DFT results

| Crystal | Symmetry | Theory | Result |
|---|---|---|---|
| BiIr₂Hf₂Sb | Pm, no. 6 | r2SCAN shifted to the HSE06 gap | refractive index n (λ → ∞) 3.94; electronic part of the relative permittivity (ε_el) 15.5; refractive index at a wavelength of 589 nm 4.36; optical anisotropy Δn in the long-wavelength limit 0.008; Δn(589 nm) 0.076; absorption threshold for vertical transitions at α = 1 μm⁻¹ 0.86 eV |
| C₁₄H₁₁N₃O₅ | P1̄, no. 2 | r2SCAN+rVV10 shifted to the HSE06 gap | refractive index n (λ → ∞) 1.86; electronic part of the relative permittivity (ε_el) 3.47; refractive index at a wavelength of 589 nm 2.01; optical anisotropy Δn in the long-wavelength limit 0.444; Δn(589 nm) 0.652; reciprocal dispersive power 5.1 |
| ordered Cs₀.₅Rb₀.₅SH | Pm, no. 6 | r2SCAN+rVV10 shifted to the HSE06 gap | refractive index n (λ → ∞) 1.70; electronic part of the relative permittivity (ε_el) 2.88; refractive index at a wavelength of 589 nm 1.73; optical anisotropy Δn in the long-wavelength limit 0.008; Δn(589 nm) 0.016; reciprocal dispersive power 27 |
| NpHBr₅ | C2/c, no. 15 | r2SCAN+rVV10 shifted to the HSE06 gap | refractive index n (λ → ∞) 1.97; electronic part of the relative permittivity (ε_el) 3.87; refractive index at a wavelength of 589 nm 2.05; optical anisotropy Δn in the long-wavelength limit 0.228; Δn(589 nm) 0.261; absorption threshold for vertical transitions at α = 1 μm⁻¹ 2.77 eV |
| Sn₂MnSrBr₈ | P2/m, no. 10 | r2SCAN+U+rVV10 shifted to the HSE06 gap | refractive index n (λ → ∞) 2.12; electronic part of the relative permittivity (ε_el) 4.48; refractive index at a wavelength of 589 nm 2.23; optical anisotropy Δn in the long-wavelength limit 0.025; Δn(589 nm) 0.044; reciprocal dispersive power 13 |
| MgMoF6 | R-3 | r2SCAN+U shifted to the HSE06 gap | refractive index n (λ → ∞) 1.55; electronic part of the relative permittivity (ε_el) 2.39; refractive index at a wavelength of 589 nm 1.57; optical anisotropy Δn in the long-wavelength limit 0.010; Δn(589 nm) 0.020; absorption threshold for vertical transitions at α = 1 μm⁻¹ 2.37 eV |
| YCa₂SbO₆ | Pc, no. 7 | r2SCAN shifted to the HSE06 gap | refractive index n (λ → ∞) 1.87; electronic part of the relative permittivity (ε_el) 3.50; refractive index at a wavelength of 589 nm 1.90; optical anisotropy Δn in the long-wavelength limit 0.032; Δn(589 nm) 0.033; reciprocal dispersive power 48 |
| BiAg₂Rb₄As | Amm2, no. 38 | r2SCAN+rVV10 shifted to the HSE06 gap | refractive index n (λ → ∞) 2.64; electronic part of the relative permittivity (ε_el) 6.99; refractive index at a wavelength of 589 nm 3.52; optical anisotropy Δn in the long-wavelength limit 0.428; Δn(589 nm) 0.826; absorption threshold for vertical transitions at α = 1 μm⁻¹ 2.09 eV |
| MoGa₂O₆ | P4₂/mnm, no. 136 | r2SCAN shifted to the HSE06 gap | refractive index n (λ → ∞) 2.40; electronic part of the relative permittivity (ε_el) 5.76; refractive index at a wavelength of 589 nm 2.55; optical anisotropy Δn in the long-wavelength limit 0.148; Δn(589 nm) 0.150; absorption threshold for vertical transitions at α = 1 μm⁻¹ 2.87 eV |
| CuSmBaTeSe₂ | Cmcm, no. 63 | r2SCAN+rVV10 shifted to the HSE06 gap | refractive index n (λ → ∞) 2.63; electronic part of the relative permittivity (ε_el) 6.91; refractive index at a wavelength of 589 nm 2.91; optical anisotropy Δn in the long-wavelength limit 0.124; Δn(589 nm) 0.139; absorption threshold for vertical transitions at α = 1 μm⁻¹ 2.23 eV |
| VOF | Pmn2₁, no. 31 | r2SCAN+U shifted to the HSE06 gap | refractive index n (λ → ∞) 2.08; electronic part of the relative permittivity (ε_el) 4.33; refractive index at a wavelength of 589 nm 2.45; optical anisotropy Δn in the long-wavelength limit 0.032; Δn(589 nm) 0.238; absorption threshold for vertical transitions at α = 1 μm⁻¹ 2.12 eV |
| C24H16Cd2N18 | P-1 | r2SCAN+rVV10 shifted to the HSE06 gap | refractive index n (λ → ∞) 1.95; electronic part of the relative permittivity (ε_el) 3.79; refractive index at a wavelength of 589 nm 2.05; optical anisotropy Δn in the long-wavelength limit 0.481; Δn(589 nm) 0.561; absorption threshold for vertical transitions at α = 1 μm⁻¹ 2.84 eV |